crystal	space group	case	method	ΔH_f [eV/atom]
ordered Ba0.5Sr0.5PdP	P-3m1	-	revTPSS	-0.94
ordered LiMgAs0.5P0.5	P-4m2	2 + 2 superlattice	PET-OMAD-S (machine-learned potential)	-0.75
KTl2InBr4	P2/m	-	DFT (PBEsol)	-1.08
Cu3PO4	P-43m	-	r2SCAN meta-GGA	-1.18
ordered Ta0.25Nb1.75Mo	I4/mmm	-	SevenNet-l3i5 (machine-learned potential)	-0.09
AgAuCl4	C2/c	-	r2SCAN+D3(BJ)	-0.56
Ca2Al3SnGe4	Cm	-	PET-MAD-S 1.6 (machine-learned potential)	-0.36
HfCuGaAl	Pmmm	-	r2SCAN meta-GGA	-0.40